Simulation summary

A (10-11)-oriented surface of Nb6Ni7 mu phase (t_film = 4.1 Å) was studied in DFT-HSE06 (remark: doubtful: it includes the strain energy of another functional's geometry), where its surface energy equals 2.6 J/m2.
Within DFT-PBEsol, a (11-20)-oriented surface of HgS4Zn3 in P3m1, trigonal (t_film = 9.6 Å) is found to have a surface energy of 0.4 J/m2.